Nb3HfO8 (space group Pmmm, orthorhombic) by r2SCAN → density of states within about 0.4 eV of the Fermi energy 0.422 states/eV per atom
TiAl3 (titanium trialuminide) (space group I4/mmm, tetragonal), platinum-for-aluminum substitution (site 4 of 5), 4.17% Pt doping by optB86b-vdW → density of states within about 0.4 eV of the Fermi energy 0.473 states/eV per atom
CrTiTaC3 (space group Cm, monoclinic) by HSE06 → density of states within about 0.4 eV of the Fermi energy 0.106 states/eV per atom, largest atomic spin magnetic moment 2.069 Bohr magnetons
Zr6ZnBiSb (space group P-6, hexagonal) by OFR2 → density of states within about 0.4 eV of the Fermi energy 0.710 states/eV per atom
Ti7Cu3Al4 (space group P4mm, tetragonal), tin-for-aluminum substitution (site 2 of 4), 25% Sn doping by LAK → density of states within about 0.4 eV of the Fermi energy 0.922 states/eV per atom
BaFeSi3 (space group I4mm, tetragonal), neutral vacant silicon site (5-fold site), 25-atom simulation cell by HSE06 → density of states within about 0.4 eV of the Fermi energy 0.327 states/eV per atom, spin polarization P close to the Fermi level -24.24 %, total magnetization of the cell 11.52 Bohr magnetons, largest atomic spin magnetic moment 2.607 Bohr magnetons
cubic antiperovskite Ba3SnN, gallium-for-tin substitution, substituted fraction x = 1/8 by r2SCAN → density of states within about 0.4 eV of the Fermi energy 1.142 states/eV per atom
Ti5GeSi2 (space group Fmmm), Sn substituting for Si, 1 in 8 by WC → density of states within about 0.4 eV of the Fermi energy 1.026 states/eV per atom